DFT results

When BaPH in R3m, rhombohedral is calculated with GLLB-SC, the mh* (harmonic average over directions) is 0.431 mₑ.
When MoRe₃Se₂Te₆ in P3m1, trigonal is calculated with r2SCAN+rVV10, the theoretical bandgap is 0.00 eV.
When RuTi2 in I4/mmm is calculated with PET-OMAD-S (machine-learned potential), the average volume per atom is 14.8 Å³ per atom.
We ran hybrid DFT (HSE06) on GaZnTiIn in Pmmm, orthorhombic and found that its lowest ω_opt(Γ) (< 0 if imaginary) is 111.4 1/cm.
We ran PET-OMat-S (machine-learned potential) on NiTa₃ in P4/mmm, tetragonal and found that its bulk elastic modulus is 193 GPa.
We ran PET-OMat-S (machine-learned potential) on FeBa₂O₂F₂ in I4/mmm, tetragonal and found that its G_VRH is 35.95 GPa, its E_VRH is 92.35 GPa, its C11 is 109.9 GPa, its C12 is 66.85 GPa, its C13 is 43.16 GPa and its C33 is 117.9 GPa.
When RbLiMgO2 in C2/m is calculated with DFT (r2SCAN), the average electronic part of the relative permittivity is 2.906 and the n∞ (orientational average) is 1.705.
We ran hybrid DFT (HSE06) on MgZn4Se3Te2 in R3m (+2% biaxial strain in the (0001) plane) (remark: without LO-TO splitting) and found that its maximum zone-center phonon frequency (no LO-TO splitting) is 302 1/cm.